Simulation summary

Compound, Case, Functional, Remark, Result
unsupported (101) nanosheet comprising 4 cationic layers of orthorhombic Pca21-HfO2, "polarized along c, with F⁻ adsorbates on the positive surface and fluorine substituted for oxygen on the negative, each at a coverage of 1 per 36 Å²", LDA on r²SCAN+rVV10 geometries, not checked against measurements, "surface formation energy (mean of both faces, relative to the crystal and free HF and H2O at 0 K) 1.25 J/m^2; E − E_ref (ref.: bulk monoclinic P21/c with isolated HF and H2O at 0 K) 757.0 meV per cation; parent-crystal ΔE vs. bulk monoclinic (P21/c) 48.6 meV per cation; ΔE_rxn per surface charge pair for bare slab + HF → modified slab + H2O -3.506 eV; vacuum level of the positively polarized surface relative to the negatively polarized surface -0.66 eV"
"slab model of the monoclinic ZrO2 (110) surface (P21/c, free-standing, 7 cation layers)", unpassivated, PBEsol on r²SCAN+rVV10 geometries, not checked against measurements, surface formation energy (mean of both faces) 1.57 J/m^2; E_rel (reference: bulk monoclinic P21/c) 538.4 meV per cation; unsigned vacuum potential jump ΔV_vac between opposite faces 0.07 eV
"slab model of the monoclinic Hf0.5Zr0.5O2 (010) surface (P21/c, free-standing, 6 cation layers)", "alternating Hf and Zr planes, +1.5% biaxial strain, clean surfaces", one-shot HSE06 on r²SCAN+rVV10 orbitals and geometries, not checked against measurements, "surface formation energy (mean of both faces, relative to the equally strained crystal) 1.45 J/m^2; E − E_bulk(monoclinic P21/c, unstrained) 419.5 meV per cation; relative energy of the identically strained bulk counterpart (unstrained monoclinic P21/c bulk taken as zero) 5.7 meV per cation"